DFT results

CH2C(O)CHC(C)O on Ru(10-11) by rev-vdW-DF2 => shortest bond from adsorbate C to surface Ru 2.05 Å, shortest bond from adsorbate O to surface Ru 2.14 Å, longest C-C bond length within the adsorbate 1.46 Å, longest C-O bond length within the adsorbate 1.37 Å